Calculated properties

| Crystal | Symmetry | System | Functional | Remark | Result |
|---|---|---|---|---|---|
| AlCu | P6/mmm, No. 191 | +2.4% strain along [1-100], no Poisson relaxation | EAM (force field) | without LO-TO splitting | highest Γ-point phonon frequency 351 1/cm |
| RbNa2TaSe4 | I-42m | - | r2SCAN | - | unit-cell edge length a 7.555 angstrom; cell parameter along the c axis 8.938 angstrom; volumetric mass density 4.090 g cm⁻³; mean nearest-neighbour distance 2.678 angstrom; distance from sodium to the closest atom in its first coordination shell 2.894 angstrom; d_max from Na to its first coordination shell 2.894 angstrom |
| SnSi2 | I-4m2, No. 119 | - | HSE12 | - | calculated direct band gap 1.058 eV |
| NaSc2BiO6 | R3, No. 146 | at a pressure of 8 GPa | HSE06 | without LO-TO splitting | highest Γ-point phonon frequency 701 1/cm |